Simulation summary

C₂₆H₁₀N₄Se₄ (space group #2) by HSE06+D3(BJ) -> computed E_g^dir 0.841 eV